r²SCAN+rVV10 run on Pd5AuCu2 [I4/mmm] finished: DOS near E_F (about ±0.4 eV) = 0.807 states/eV per atom
HSE run on Hf3NiC [Cmcm] (remark: doubtful: it includes the strain energy of another functional's geometry) finished: enthalpy of formation = -0.64 eV atom⁻¹